Computed values

Cd₃In₂Si₂P₄S₄ (P4̄) by r2SCAN with the gap of HSE06, with independent particles -> k_film(633 nm) 0.00, Re(ñ) of the film at 633 nm 2.83
Tl₂PtAs₄Se₈ (P1̄) by r2SCAN+rVV10 -> K0 24 GPa
CoBeP (Pnma) by DFT (r2SCAN) -> magnetization M 0.00 Bohr magnetons per atom
ScWO4 (C2/m), temperature: 300, mass of: Sc, mass: 27.0 by Boltzmann equation in r2SCAN, with Sc's mass set to 27 -> off-diagonal share of the phonon thermal conductivity at 300 K from r2SCAN Boltzmann transport with one atomic species assigned a different mass 3.72 %, 4-phonon to total scattering rate ratio τ_4ph⁻¹/τ_tot⁻¹ for heat-carrying modes with one element's mass rescaled (phonon BTE, r2SCAN, 300 K) 4.3 %, phonon MFP at 50% κL accumulation at 300 K from the r2SCAN BTE with the atomic mass of one element modified 33.9 nm, a-axis lattice thermal conductivity κ_lat at 300 K with mass substitution on one element (r2SCAN, phonon BTE) 11.53 W/m-K, b-axis lattice thermal conductivity at 300 K (BTE, r2SCAN) with the atomic mass of one element changed 23.37 W/m-K, κL along c at 300 K (r2SCAN BTE, mass of one atomic species changed) 10.71 W/m-K
B1 CaO by hybrid DFT (HSE06) -> calculated minimum direct band gap 5.73 eV, theoretical density 3.37 g cm⁻³, decomposition energy (negative if stable) -919 meV atom⁻¹; vs experiment: smallest direct gap = 6.88 eV (NaCl structure, 2 K, at X), density = 3.32 g/cm³ (293 K, approximate)
Th₂CH₂ (P3̄m1) by r2SCAN+D4, from the Fermi surface -> average plasma frequency 3.57 eV
Ca2CuOI6 (C2/m), no spin by r2SCAN+rVV10 -> V/N 33.4 A^3/atom
MoZn₂ (P6₃/mmc) by DFT (PBEsol) -> E_f -0.01 eV/atom
AgCuAl₂Te₄ (I4̄2m), temperature: 600, bands: hse06, carriers: electrons, doping: 19 by r2SCAN's bands fitted to HSE06's (with spin-orbit coupling) -> Eg used (HSE06+SOC) 1.30 eV
Ni₂ThSe₄ (I4₁/a) by DFT (r2SCAN) -> theoretical density 7.34 g cm⁻³, decomposition energy (negative if stable) 110 meV atom⁻¹, cohesive energy of the solid 4.59 eV/atom
LiAlC (F4̄3m) by DFT (r2SCAN) -> modulus of rigidity (G) 146 GPa, elastic modulus 323 GPa
Ba₁₃GeO₁₄ (P2₁/m) by DFT (r2SCAN) -> E_f -2.67 eV/atom